| Compound | System | Theory | Remark | Result |
|---|---|---|---|---|
| reaction MoO2FCl(g) + e⁻ → MoO2Cl(g) + F⁻(g) | - | CCSD(T)//ωB97X-D3(BJ) | not checked against measurements; some of this molecule's thresholds have a large triples correction | 0 K thermochemical threshold energy 2.20 eV |
| AlCl3 adsorbed on aminated monoclinic HfO2(001), with 3.8 bridging NH2 and 3.8 bridging OH per nm² | undissociated, 0.95 molecules/nm² | ωB97M-V//r2SCAN+rVV10 | not checked against measurements; counts from the monomer, though the vapour can be largely dimers; the surface is metastable, as it has a lower form | E_slab+ads − E_slab − E_ads,free -2.66 eV |